{"formula": "Ir4Ru4LaSr2CsSi4As4", "sg": "P4mm", "xc": "r2SCAN", "formation energy from the elements [eV/atom]": -0.8}